Calculated properties

formula  space group  system  functional  remark  result
BeHgPbSe4  I-4  -  PBEsol  doubtful: the gap is so narrow that the bands may be crossed or inverted  calculated smallest valence-to-conduction band gap at the same k-point 0.021 eV
HfTi3N2  Imma  -  SevenNet-l3i5 (machine-learned potential)  -  volume 13.2 Å3/atom
PdNO2F6  Cmmm  -  LDA  -  electronic DOS in a window of about ±0.2 eV centered on the Fermi energy 0.780 states/eV per atom; spin polarization P close to the Fermi level -22.59 %; largest on-site spin moment 0.191 μB
Pd  -  -  WC  -  electronic DOS in a window of about ±0.2 eV centered on the Fermi energy 2.226 states/eV per atom; mean Fermi speed 2.961 10⁵ m/s
C14H24N2NiO15P4  C2/c  -2% biaxial strain in the (001) plane  r2SCAN  -  net magnetization 0.03 Bohr magnetons per atom
Sn3SiC4  P-6m2  -  mBEEF  doubtful: it includes the strain energy of another functional's geometry  formation energy per atom 1.20 eV per atom
Mg3Cu4In  I4/mmm  -  HSE06  -  calculated band gap 0.00 eV
Ruddlesden–Popper Li2SrNb2O7  I4/mmm  -  r2SCAN  -  effective mass of electrons 0.44 m_e
ZnInPO  Pmc21  -2.25% uniaxial strain along [100]  r2SCAN  -  largest P–ligand distance in the first coordination shell 2.514 Å; mean transverse strain ε_trans 0.942 %
Ga4GeO4  Cmc2_1  on the lattice of Al4GeO4  HSE06  -  calculated smallest valence-to-conduction band gap at the same k-point 3.344 eV
NaLiZnS2  P3m1  +1.5% biaxial strain in the (0001) plane  HSE06  -  volume 18.8 Å3/atom
C3H5AuClN  P2_1/m  at 1 GPa  r2SCANh  -  calculated smallest valence-to-conduction band gap at the same k-point 4.431 eV
LaBiH2I4  C2/m  -  HSE06+D3(BJ)  -  calculated smallest valence-to-conduction band gap at the same k-point 2.558 eV; reciprocal of the direction-averaged inverse hole effective mass 0.888 m_e
Ta4CoFe3  P4/mmm  -  r2SCAN  -  bulk modulus 216 GPa
PbRuO3  Pnma  at 8 GPa  HSE12  -  calculated band gap 0.00 eV
SrAg4Ge3  P4/mmm  -  PBEsol  -  volume 20.1 Å3/atom
Ir2RhCu21  P2/m  -  PET-OMat-S (machine-learned potential)  -  Voigt–Reuss–Hill shear modulus 49.73 GPa; E_VRH 135.2 GPa; Hill-averaged Poisson ratio 0.359; longitudinal acoustic velocity (polycrystalline average) 4.679 km s⁻¹; aggregate shear-wave velocity VS 2.195 km s⁻¹; Debye temperature from elastic constants 319.4 K
Na2CdMnCl6  R3  -  rMS-RPBEl  -  net magnetization 0.50 Bohr magnetons per atom
MgCd5Se6  C222  -  HSE06  -  effective mass of electrons 0.13 m_e
CuInSb  I4mm  -  rVV10  -  formation energy per atom 0.18 eV per atom
K2CaH4  I4/mmm  -  SevenNet-0 (machine-learned potential)  -  elastic constant C44 10.90 GPa; Hill-averaged Poisson ratio 0.228; longitudinal acoustic velocity (polycrystalline average) 5.103 km s⁻¹; aggregate shear-wave velocity VS 3.028 km s⁻¹; Debye temperature from elastic constants 369.2 K
In2Se  C2/m  -  r2SCAN  doubtful: it includes the strain energy of another functional's geometry  energy relative to the Pnnm phase -53.39 meV atom⁻¹
PdNi3B2  Fmm2  -  PBEsol  -  electronic DOS in a window of about ±0.2 eV centered on the Fermi energy 0.575 states/eV per atom
Na2NiCrF7  Imma  -1% biaxial strain in the (001) plane  r2SCAN  -  effective mass of electrons 2.48 m_e